DFT results

1. KSc(SO4)2 (C2/m, no. 12): DFT (r2SCAN) magnetic moment 0.0 μB per atom
2. P2Br3Cl4 (P-1, no. 2): r²SCAN+D4 volumetric mass density 2.58 g cm⁻³, formation energy with respect to competing phases 42 meV per atom